Computed values

Q: What does PET-OMat-S (machine-learned potential) give for Fe2CoPt (I4/mmm, no. 139)?
A: The formation energy from the elements is -0.10 eV atom⁻¹.

Q: What does r2SCAN+D3(BJ) give for C6H5BrN2 (P-1)?
A: The computed bandgap energy is 2.18 eV.

Q: What does PBEsol+SOC give for Co3Al3Si (R-3m)?
A: The mean density of states in a window of roughly ±0.2 eV centred on EF is 0.621 states/eV per atom, the largest local spin magnetic moment μ_spin is 0.247 μB and the largest orbital moment magnitude on any atom is 0.005 μB.

Q: What does r²SCAN give for La2MnZnAs2S2 (P-4m2, no. 115)?
A: The magnetic moment is 0.00 Bohr magnetons per atom.

Task: estimate the PBEsol result for BePbPSb (Cc, no. 9) (on the lattice of BeSnPSb).
Answer: Debye temperature from elastic constants 248.7 K

Q: What does HSE06 give for Ti2ZrMoSe8 (P2/m)?
A: The magnetic moment is 0.17 Bohr magnetons per atom.

Task: estimate the PET-OMAD-S (machine-learned potential) result for Cs3Rb3Bi2 (P3m1, no. 156).
Answer: lowest q = 0 optical phonon frequency ν_opt (minus sign if imaginary) 23.32 cm^-1

Q: What does PBEsol give for VHf2SeS5 (Cm, no. 8) (at 1 GPa)?
A: The mean density of states in a window of roughly ±0.2 eV centred on EF is 0.469 states/eV per atom, the spin polarization near the Fermi level is 92.80 % and the largest local spin magnetic moment μ_spin is 1.412 μB.